DFT results

crystal & system & theory & remark & result \\
\hline
amorphous SiO2 with 4.1 OH per nm² & reaction O-SiHMe2* + H2O → O-SiMe2(OH)* + H2 (co-reactant's ligand exchange; following O-H* + SiH2Me2 → O-SiHMe2* + H2; the grafted Si is bonded to one O of the surface), 1.45 nm² cell & transition-state theory on RPBE//r2SCAN+rVV10 & r2SCAN+rVV10 missed its lab check on barriers; one patch of a glass that a learned potential made & log₁₀ of the rate of crossing the barrier from the gas, per free site, in s⁻¹, at p = 1 Torr and T = 100 °C -19.5; log₁₀ of the rate of crossing the barrier from the gas, per free site, in s⁻¹, at p = 1 Torr and T = 200 °C -15.3; log₁₀ of the rate of crossing the barrier from the gas, per free site, in s⁻¹, at p = 1 Torr and T = 300 °C -12.5; log₁₀ of the rate of crossing the barrier from the gas, per free site, in s⁻¹, at p = 1 Torr and T = 400 °C -10.6; log10 of the surface reaction rate constant in s⁻¹, starting from the adsorbed state, at 100 °C -12.0; log10 of the surface reaction rate constant in s⁻¹, starting from the adsorbed state, at 200 °C -7.3 \\
interstitial H near the interface of amorphous SiO2 on amorphous InGaZnO4 & 1.9 Å into the amorphous InGaZnO4 from interface 2, bonded to 1 O at charge +1, bonded to 1 Zn at charge -1 & hybrid DFT (HSE06) & one site in one model; the H stays a proton, with its electrons on the stack's own atoms & total spin magnetic moment (q = 0) 1 Bohr magnetons; H–O bond length, the shortest bond of the H atom, in charge state 0 0.974 Å; net atomic charge on the H atom from IAO population analysis, charge state 0 0.34 e; largest Hirshfeld-projected spin on any one atom, an In atom, charge state 0 0.33 Bohr magnetons \\